- native-oxide model for ruthenium consisting of a disordered RuO2 layer on Ru(0001) with 3.8 OH per square nanometre, reaction RuCpEt(CO)2 → RuC7H5O2* + C2H5* (RuCpEt(CO)2 = dicarbonyl(cyclopentadienyl)(ethyl)ruthenium), 1.57 nm² cell, gas at 10 Pa: transition-state theory on r2SCAN+rVV10 (remark: this method missed its lab check on sticking probabilities; one patch of a glass that a learned potential made) activation energy for reaction out of the adsorbed state from the Arrhenius equation at 250 °C 1.40 eV, log10 A (s⁻¹), reaction from the adsorbed state, 250 °C 14.4, lg(k/s⁻¹) for the reaction starting from the adsorbed state, 250 °C 0.9, base-10 logarithm of the reverse rate coefficient in s⁻¹ at 250 °C -5.5, log10 of the reaction probability at 250 °C -7.4
- bare Cu(111), reaction [C4H7O2]* + HfCl4 → Cl* + [C4H7O2]HfCl3* at a full inhibitor layer of butanoic acid (bound by nPrCOOH → C4H7O2* + ½ H2; 6.1 per nm²), 1.48 nm² cell, gas at 10 Pa: transition-state theory on rev-vdW-DF2//r2SCAN+rVV10 (remark: not checked against measurements; from a constrained structure, not a true saddle; the product can fall back, so it assumes a further step that takes 1 s; the top may be a constrained point on the way into the layer; with estimated vibrations) log10 of the site-normalized net reaction rate in s⁻¹ at 150 °C, with competing channels neglected -19.5, log10 of the site-normalized net reaction rate in s⁻¹ at 250 °C, with competing channels neglected -17.7, log10 of the site-normalized net reaction rate in s⁻¹ at 350 °C, with competing channels neglected -17.0
- O-MoOF3*-bearing amorphous WO3 surface (4.1 OH per nm², representing native WOx) formed by O-H* + MoOF4 → O-MoOF3* + HF, reaction MoOF3* + H2 → MoHF3(OH)*, 1.46 nm² cell, gas at 10 Pa: transition-state theory on r2SCAN+rVV10 (remark: not checked against measurements; from a constrained structure, not a true saddle; one patch of a glass that a learned potential made; the precursor's own reaction is doubtful; with estimated vibrations) log10 A (s⁻¹), reaction from the adsorbed state, 250 °C 10.1, lg(k/s⁻¹) for the reaction starting from the adsorbed state, 250 °C -8.5
- bare Ru(0001) slab, H2O adsorbed on a full inhibitor layer of 2,2,6,6-tetramethyl-3,5-heptanedione (enol) (bound by Hthd → C11H19O2* + ½ H2; 1.9 per nm²), 1.57 nm² cell, gas at 10 Pa: transition-state theory on rev-vdW-DF2//r2SCAN+rVV10 (remark: r2SCAN+rVV10 missed its lab check on layers' densities and losses; the reference surface relaxed to a lower form) common logarithm of the fraction of sites occupied by the intact molecule at equilibrium at 250 °C, disregarding reactions -1.7